crystal  space group  system  method  result
Sr3MoSe6  P2_1/c  -  r2SCAN meta-GGA  computed bandgap energy 0.00 eV
IrSbTe  Pmn2_1  cell parameters taken from IrAsTe  r2SCAN meta-GGA  bulk modulus K 219 GPa
Sb2Ga2S5Se  C2  -  GGA-PBEsol  volume per atom 24.3 Å3/atom
W2IrAg  Pmm2  4 GPa  DFT-LDA  density of states N(E) averaged over approximately EF ± 0.2 eV 0.667 states/eV per atom; mean magnitude of the group velocity on the Fermi surface 3.963 10⁵ m/s
Fe3B2  P4/mbm  6 GPa  PBEsol+DMFT  largest long-lived d-shell local moment in the paramagnetic state 1.018 μB; maximum instantaneous local moment of a d shell 1.987 μB; mass enhancement factor 2.584
AgAuSn  F-43m  -  MN15-L  reflectance (589 nm) 74.36 %; n(589 nm) 0.934; imaginary refractive index (589 nm) 3.291; n(193 nm) 0.838; imaginary refractive index (193 nm) 1.521
ScTaRu  Pmmm  -  TPSS  density of states N(E) averaged over approximately EF ± 0.4 eV 0.766 states/eV per atom
ReZrSe4  Cmmm  -  r2SCAN+rVV10  net magnetization 0.31 μ_B/atom
SrCaTeO5  Cm  -  SevenNet-l3i5 (machine-learned potential)  formation energy -2.08 eV/atom
LuGaAl2O6  P4/mmm  -  GGA-PBEsol  formation energy -2.38 eV/atom
Ge3Si3N8  R3  uniaxial [0001] strain of +1.5%  HSE06 hybrid DFT  a 9.316 Å; lattice parameter c 5.819 Å; density 4.718 g/cm^3; ⟨dNN⟩ 1.761 Å; shortest bond length from N to its first coordination sphere 1.733 Å; longest N bond length in the first coordination shell 1.860 Å
Ba2Pt4GeSb3  P-4m2  +2.4% biaxial strain parallel to (110)  r2SCAN meta-GGA  εzz (z normal to the (110) plane) -2.726 %
NiPd5Si3  I-4m2  -  r2SCAN meta-GGA  volume per atom 14.8 Å3/atom
ZrSn3S7Te  P3m1  uniaxial [1-100] strain of +1.6%  DFT-LDA  density of states N(E) averaged over approximately EF ± 0.4 eV 0.169 states/eV per atom
Mg5Ir6Al  Immm  -  r2SCAN meta-GGA  density of states N(E) averaged over approximately EF ± 0.4 eV 0.645 states/eV per atom; G_VRH 85.97 GPa; aggregate Young's modulus Y (VRH) 220.5 GPa; Voigt-Reuss-Hill Poisson ratio ν_VRH 0.283; longitudinal sound speed in the polycrystalline material 4.776 km/s; transverse acoustic velocity vT in polycrystalline form 2.629 km/s
La6GdSe8  Fm-3m  -  PET-OMat-S (machine-learned potential)  G_VRH 28.69 GPa; aggregate Young's modulus Y (VRH) 73.74 GPa; stiffness matrix element C11 136.7 GPa; stiffness matrix element C12 17.49 GPa; stiffness matrix element C44 16.74 GPa; Voigt-Reuss-Hill Poisson ratio ν_VRH 0.285